Simulation summary

We ran scalar-relativistic MP2 on an isolated neutral B–Os atom pair (lowest electronic state found, unrestricted calculation) (remark: unlike r2SCAN's) and found that its number of unpaired electrons (n<sub>α</sub> − n<sub>β</sub>) at r = 1.5 Å is 1.
When Sn-doped t-Hf<sub>0.5</sub>Zr<sub>0.5</sub>O<sub>2</sub> (P42/nmc, 18.8% Sn on cation sites) (zero stress, one Hf<sub>13</sub>Zr<sub>13</sub>Sn<sub>6</sub>O<sub>64</sub> special quasirandom structure (SQS)) is calculated with DFT (PBEsol) (remark: not checked against measurements; the atoms moved further after the cell was relaxed, which leaves some stress), the mean electronic dielectric constant is 5.26.
When a Zn atom (bonded to 4 O; 3.75 Å from the defect) at an O vacancy holding one H (charge -1; as H on metal; the missing O was bonded to 2 Ga and 2 Zn; nearest metals Ga at 1.8 Å, Zn at 2.6 Å, Zn at 2.8 Å, Zn at 3.3 Å and Zn at 3.4 Å) in amorphous Ga-Zn mixed oxide with a molar Ga-to-Zn ratio of 1:2 is calculated with DFT (r2SCAN) (remark: not checked against measurements; a learned potential made the glass; metals trap two of the electrons, and in HSE06 such forms are almost never as stable as charge +1; includes a lasting rearrangement of the glass; without the cell's charged background, about 0.2 eV higher per unit of positive charge; with the core hole its sign may differ), the Zn 1s binding energy shift in the initial-state approximation, relative to the Zn mean in the pristine film is -0.38 eV and the defect-induced initial-state shift in the Zn 1s binding energy of the same atom is -0.09 eV.
When CsCl-type LiAg (Pm-3m, No. 221) is calculated with r2SCAN + Boltzmann transport with electron-phonon scattering (remark: this method missed its lab check), the electron-phonon resistivity ρ<sub>e</sub>-ph at T = 295 K is 7.54 μΩ-cm and the electron mean free path at 295 K, ρλ/ρ<sub>ph</sub> is 12.9 nm.
When wurtzite AlN co-doped with Ca (4.17% of cation sites) and Zr (4.17% of cation sites) (zero stress, one Al<sub>44</sub>Ca<sub>2</sub>Zr<sub>2</sub>N<sub>48</sub> special quasirandom structure (SQS)) is calculated with DFT (r2SCAN) (remark: the same calculation in r2SCAN+rVV10 missed its lab check), the electromechanical coupling coefficient k_t² is 8.6 %.
We ran DFT (PBEsol) on S substituting for Sc at the coincidence interface of Al<sub>3</sub>Sc(111) with Ta-terminated WC-type TaN(0001) (solute coverage 1 atom per 0.87 nm², 1:4 coincidence cell, 0° rotation, TaN strained -1.6% and -1.6%) (remark: the same calculation in r2SCAN missed its lab check; an idealized interface, with no sites tried inside the TaN; the conductor would break within itself first) and found that its Rice-Wang change in cleavage work per impurity atom (negative when embrittling), impurity left on the TaN side of the cleaved interface is -2.08 eV.
We ran PBEsol ΔSCF on HSE06 geometries on a Si atom (bonded to 4 N at 1.62 to 2.03 Å; 0.0 Å from the defect's centre; 6.4 Å into the amorphous Si3N4 from the interface) at a Si dangling bond (backed by three N) (charge +1; 6.4 Å into the amorphous Si3N4 from the interface) in a stack of SiO<sub>2</sub>/Si<sub>3</sub>N<sub>4</sub> interface model 2 (remark: atoms' shifts narrowly missed their lab check; one small model of the interface; the frozen core made Si's shifts 12% too large in test molecules) and found that its E<sub>B</sub>(Si 2p, with defect) − E<sub>B</sub>(Si 2p, same atom without defect) is 1.60 eV, its Si 2p core-level shift in the initial-state approximation, with respect to the same atom in the absence of the defect is 1.67 eV and its final-state (screening) contribution to the Si 2p binding energy shift relative to the same atom in the defect-free structure is -0.07 eV.
We ran LAK on r2SCAN geometries on an O atom (bonded to 3 In and 1 Zn at 1.99 to 2.17 Å) in amorphous In-Zn mixed oxide with a molar In-to-Zn ratio of 1:2 (quenched structure 1, no defects) (remark: such values missed their lab check; a learned potential made the glass) and found that its nuclear quadrupole coupling constant C_Q of ¹⁷O is 2.07 MHz.
We ran DFT (r2SCAN) on Cl hopping between interstitial positions in cubic IrAl (Pm-3m, No. 221) (remark: not checked against measurements; the real crystal is probably full of vacancies, unlike this ideal one; the small cell strains the interstitial, raising its energy; the small cell strains the saddle, raising its energy) and found that its classical energy barrier to three-dimensional migration (no ZPE) is 0.63 eV and its migration energy for three-dimensional diffusion including zero-point energy is 0.61 eV.
We ran PBEsol ΔSCF on r2SCAN+rVV10 geometries on a C atom (in a molecule with no bond to the surface; bonded to 3 H and N; one of 6 alike) of intact adsorbed HfCp(NMe2)3 on α-cristobalite SiO<sub>2</sub>(101) with 4.9 Q³ silanols/nm² (surface coverage 0.61 nm⁻²) (remark: its lab check passed, but had no case like this) and found that its E<sub>B</sub>(C 1s) (adsorbate-free surface E<sub>vac</sub> = 0, calibrated to one experimental line) is 291.34 eV.
We ran DFT (r2SCAN) on monoclinic (P21/c) ZrO2 with Y on 3.12% of the cation sites and F on 1.56% of the anion sites (stress-free, one quasi-random Zr31YO63F cell) (remark: not checked against measurements) and found that its relative energy (polar Pca2_1 phase = 0) is -46.8 meV per formula unit.
When gaseous LuF2 (name: lutetium difluoride) is calculated with ωB97M-V//ωB97X-D3(BJ) (remark: not checked against measurements), the IP_vert is 7.02 eV, the adiabatic ionization energy is 6.94 eV, the EA (vertical) is 1.40 eV, the AEA is 1.46 eV and the VDE of the anion is 1.50 eV.
When the reaction O-H* + SiMe3(NMe2) → O-SiMe3* + HNMe2 (first ligand exchange) on hydroxylated monoclinic HfO2(-111), with 2.3 terminal OH, 2.3 bridging OH and 2.3 H2O per nm² (cell area 1.31 nm²) is calculated with HSE06-D3(BJ)//r2SCAN+rVV10 (remark: r2SCAN+rVV10 missed its lab check on barriers; a higher saddle may lie on the way; a lower path may exist; includes a rearrangement after desorption), the overall barrier for reaction and desorption, taken as the largest uphill energy difference from any earlier to any later state is 0.64 eV.
When the gas-phase DI channel e⁻ + BH<sub>3</sub>(CO) → 2e⁻ + BH<sub>2</sub>(CO)⁺ + H is calculated with PBE0-D3(BJ)//ωB97X-D3(BJ) (remark: not checked against measurements), the 0 K thermochemical threshold energy is 12.03 eV.
When α-diboron trioxide (P3<sub>1</sub>21, No. 152) is calculated with r2SCAN+rVV10//rev-vdW-DF2 (remark: not checked against measurements; has imaginary modes), the formation free energy at 200 °C with harmonic phonons, referenced to α-boron and gaseous O<sub>2</sub> at 1 bar is -2.280 eV per atom, the formation free energy at 300 °C with harmonic phonons, referenced to α-boron and gaseous O<sub>2</sub> at 1 bar is -2.226 eV per atom and the formation free energy at 400 °C with harmonic phonons, referenced to α-boron and gaseous O<sub>2</sub> at 1 bar is -2.172 eV per atom.
We ran DFT (PBEsol) on Mn5Si3-type Zr<sub>5</sub>Si<sub>3</sub> (r2SCAN-relaxed structure) and found that its product of bulk resistivity and electron mean free path for current along a, with constant mean free path is 31.4 ×10⁻¹⁶ Ω m², its ρ₀λ product along c (constant mean free path approximation) is 18.9 ×10⁻¹⁶ Ω m² and its ρλ product (constant mean free path, from the direction-averaged conductivity) is 25.7 ×10⁻¹⁶ Ω m².